Calculated properties

With HISS, we obtain for C on Si's site near the interface of nitrided SiO2 on the polar faces of 4H-SiC (0.9 Å into the amorphous SiO2 from interface 2, the C face, (000-1), of 4H-SiC against nitrided SiO2, at a site bonded to 1 C + 3 O) (remark: one site in one model; includes a wider rearrangement of the stack; its depth differs with its charge; the same calculation in HSE06 missed its lab check) an effective electron correlation energy, U_eff, of the defect in charge state 0 of 4.62 eV and an effective electron correlation energy, U_eff, of the defect in charge state -1 of -1.47 eV. Calculations on O interstitial near the amorphous HfO$_2$/amorphous In$_3$GaZn$_2$O$_8$ interface (1.4 Å into amorphous HfO$_2$ from interface 2, bonded to 2 Hf + 1 O at charge 0 and to 2 Hf + 1 Zn at charge -2) with hybrid DFT (HSE06) (remark: one site in one model; the defect moves or rebonds away from this site; not converged with the cell's size; this method missed its lab check) yield an effective electron correlation energy, U_eff, of the defect in charge state -1 of -1.65 eV. With TASK, we obtain for interstitial N near the interface of SiO2 on Si3N4 (1.1 Å into the amorphous SiO2 from interface 2, bonded to 1 N + 1 Si at charge +1, bonded to 3 Si at charge -3) (remark: one site in one model; includes a wider rearrangement of the stack; the defect moves or rebonds away from this site; not converged with the cell's size; the same calculation in HSE06 missed its lab check) an effective electron correlation energy, U_eff, of the defect in charge state -1 of 2.58 eV. Calculations on an Al vacancy near the interface of SiO$_2$ on the polar faces of Al$_{0.25}$Ga$_{0.75}$N (3.9 Å into the Al$_{0.25}$Ga$_{0.75}$N from interface 2 (N-face (000$\bar{1}$) Al$_{0.25}$Ga$_{0.75}$N against SiO$_2$), site bonded to 4 N) with TASK (remark: one site in one model; not converged with the cell's size; an unsure charge correction; the same calculation in HSE06 missed its lab check) yield an effective electron correlation energy, U_eff, of the defect in charge state -2 of 0.51 eV. Calculations on interstitial O near the interface of ZrO2/SiO2 on Si(001) (0.9 Å into the amorphous SiO2 from interface 1, the upper (001) face of Si against SiO2, bonded to 2 Si at charge +1, bonded to 2 Si at charge -2) with hybrid DFT (HSE06) (remark: one site in one model; its rebonding leaves an atom further out short of a bond; the defect moves or rebonds away from this site; not converged with the cell's size; this method missed its lab check) yield an effective electron correlation energy, U_eff, of the defect in charge state 0 of 0.70 eV. With DD-PBE0, we obtain for (O$_2$)_i in amorphous In–Ga–Zn–O (In:Ga:Zn = 1:4:1) (at the edge of a void, where it stays an S = 1 O$_2$ molecule at net charge 0, one O with no metal neighbor and the other attached to In at 2.50 Å) (remark: a learned potential made the glass; not checked against measurements, and a related check on crystals missed; one site in one model) an effective electron correlation energy (U) of 0.17 eV. Calculations on a Ge vacancy near the interface of SiO2 on relaxed Si0.25Ge0.75(001) (4.7 Å into the Si0.25Ge0.75 from interface 2, at a site bonded to 3 Ge + 1 Si) with hybrid DFT (HSE06) (remark: one site in one model; includes a wider rearrangement of the stack; not converged with the cell's size; a broken-symmetry spin state; this method missed its lab check) yield an effective electron correlation energy, U_eff, of the defect in charge state -1 of 0.39 eV, an effective electron correlation energy, U_eff, of the defect in charge state -2 of 0.28 eV and an effective electron correlation energy, U_eff, of the defect in charge state -3 of 0.30 eV. Calculations on a missing aluminum atom near the interface of Al$_{0.25}$Ga$_{0.75}$N coherently grown on GaN(0001) (in Al$_{0.25}$Ga$_{0.75}$N, 1.0 Å from interface 2 (GaN (000$\bar{1}$), N face, against Al$_{0.25}$Ga$_{0.75}$N), 4 N neighbours) with DFT (r2SCAN) (remark: one site in one model; the defect moves or rebonds away from this site; the same calculation in HSE06 missed its lab check) yield an effective electron correlation energy, U_eff, of the defect in charge state +3 of 0.85 eV. With HISS, we obtain for hydrogen interstitial near the interface between orthorhombic Hf$_{0.5}$Zr$_{0.5}$O$_2$(100) and amorphous Al$_2$O$_3$ (d = 5.4 Å from interface 2 into a-Al$_2$O$_3$, bonding: 1 O (q = +1), 2 Al (q = -1)) (remark: one site in one model; its depth differs with its charge; the same calculation in HSE06 missed its lab check) an effective electron correlation energy, U_eff, of the defect in charge state 0 of -3.41 eV. Calculations on H_i near the interface of Al$_{0.5}$Ga$_{0.5}$N grown pseudomorphically on GaN(0001) (2.6 Å into the Al0.5Ga0.5N from interface 2, the N face, (000-1), of GaN against Al0.5Ga0.5N, bonded to 1 Ga + 1 N at charge +1, bonded to 1 Al + 2 Ga at charge -1) with HISS (remark: one site in one model; the same calculation in HSE06 missed its lab check) yield an effective electron correlation energy, U_eff, of the defect in charge state 0 of -1.99 eV. With HISS, we obtain for W_Si near the Si$_4$O$_5$N$_2$/Si(001) interface (1.4 Å deep in the a-Si$_4$O$_5$N$_2$ layer measured from interface 2, bonded to 1 N and 3 O) (remark: one site in one model; includes a wider rearrangement of the stack; the same calculation in HSE06 missed its lab check) an effective electron correlation energy, U_eff, of the defect in charge state +1 of 1.55 eV. Calculations on interstitial H near the Ge(001)/SiO$_2$ interface (4.2 Å into the Ge from interface 2, bonded to 2 Ge at charge +1, bonded to 1 Ge at charge -1) with DFT (r2SCAN) (remark: one site in one model; its depth differs with its charge; the same calculation in HSE06 missed its lab check) yield an effective electron correlation energy, U_eff, of the defect in charge state 0 of 0.01 eV.